First-principles data

According to r2SCAN+rVV10, a free-standing rock-salt (Fm-3m) MgO(100) slab with 8 cation layers (2×2 cell, with 1 × (O replaced by 2 F) on each face per 35 Å² cell) (remark: not checked against measurements) has a γ$_{surf}$ (mean of both faces, relative to the crystal and free HF and H2O at 0 K) of 0.66 J/m², an energy relative to the bulk rock salt (Fm-3m) phase and free HF and H2O at 0 K of 90.4 meV per cation, a substitution energy per O replaced with 2 F, relative to the clean slab, with HF as reactant and H$_{2}$O as by-product (negative if exothermic) of -1.363 eV, an absolute vacuum-level difference between the two surfaces of 0.00 eV and a change in ionization potential relative to the bare film (from the bulk VBM, averaged over both surfaces) of 1.57 eV. At the r2SCAN on r2SCAN+rVV10 geometries level, a freestanding Hf$_{0.5}$Zr$_{0.5}$O$_{2}$ membrane with (111) faces and 3 cation layers, derived from the polar oIII polymorph (Pca2_1) (polar axis along c, alternating Hf and Zr planes, 4 H$_{2}$O adsorbed on each surface and 1 H⁺ transferred from the positive to the negative surface per 45 Å² cell) (remark: not checked against measurements) shows a γ$_{surf}$ (mean of both faces, relative to the crystal and free H2O at 0 K) of -0.32 J/m², a relative energy (references: bulk monoclinic P21/c and free H$_{2}$O, 0 K) of -98.3 meV per cation, a bulk energy difference ΔE, parent phase minus monoclinic (P21/c) phase of 54.6 meV per cation and a change in total energy per cell when the adsorbate-free film takes up H$_{2}$O (negative if stabilizing) of -9.504 eV. At the LDA on r2SCAN+rVV10 geometries level, an unsupported w-GaN(11$\bar{2}$0) film (P6_3mc, 10 cation layers) (after adsorption of 1 H$_{2}$O per 29 Å² on each of the two surfaces) (remark: the same calculation in r2SCAN+rVV10 missed its lab check) shows a γ$_{surf}$ (mean of both faces, relative to the crystal and free H2O at 0 K) of 0.72 J/m² and an adsorption energy per H$_{2}$O relative to the bare film (negative if favorable) of -2.354 eV. At the LDA on r2SCAN+rVV10 geometries level, a freestanding (100)-oriented film of θ-phase Al$_{2}$O$_{3}$ (C2/m, 3 cation layers thick) (11.8 x 2.9 x 5.6 Å reference cell for hkl, uncovered surfaces) (remark: not checked against measurements) shows a γ$_{surf}$ (mean of both faces) of 1.28 J/m², an energy relative to the bulk α (corundum, R-3c) phase of 561.6 meV per cation, an energy of the crystal that it was cut from relative to the bulk α (corundum, R-3c) phase of 127.8 meV per cation and an absolute vacuum-level difference between the two surfaces of 2.49 eV. According to RPBE//rev-vdW-DF2, HfSi(100) surface [Pnma] (outer planes as cut: Hf/Si/Si/Hf at depths of 0.0/0.9/1.5/2.4 Å, axes: 6.9 × 3.8 × 5.2 Å) (remark: not checked against measurements) has a γ$_{surf}$ of 2.29 J/m². According to r2SCAN+rVV10, a free-standing (-101) film of 8 cation layers cut from monoclinic (P21/c) ZrO2 (with 1 × (O replaced by 2 Cl) on each face per 35 Å² cell) (remark: not checked against measurements) has a γ$_{surf}$ (mean of both faces, relative to the crystal and free HCl and H2O at 0 K) of 0.63 J/m², an E − E$_{ref}$ (ref.: bulk monoclinic P21/c with isolated HCl and H$_{2}$O at 0 K) of 173.7 meV per cation, a substitution energy per O replaced with 2 Cl, relative to the clean slab, with HCl as reactant and H$_{2}$O as by-product (negative if exothermic) of -2.263 eV, an absolute vacuum-level difference between the two surfaces of 0.00 eV and a change in ionization potential relative to the bare film (from the bulk VBM, averaged over both surfaces) of 2.33 eV. According to r2SCAN on r2SCAN+rVV10 geometries, a free-standing rock-salt (Fm-3m) AlN(100) slab with 4 cation layers (unpassivated) (remark: not checked against measurements) has a γ$_{surf}$ (mean of both faces) of 1.54 J/m², a formation energy E$_{f}$ with respect to bulk wurtzite (P63mc) of 721.5 meV per cation, an energy of the crystal that it was cut from relative to the bulk wurtzite (P63mc) phase of 331.0 meV per cation and an absolute vacuum-level difference between the two surfaces of 0.00 eV. At the RPBE on rescaled PBEsol geometries level, the (3 2 $\bar{1}$) face of WSi$_{2}$ (C11b structure, unreconstructed, vicinal to (110), third lowest-energy edge termination in PBEsol at midway chemical potentials, whose least coordinated atom is W with 5 neighbours, with 1 fewer Si atom per period than the crystal and its terraces would have) (remark: not checked against measurements) shows a γ$_{surf}$ (chemical potentials midway between the pure elements' limits) of 2.64 J/m².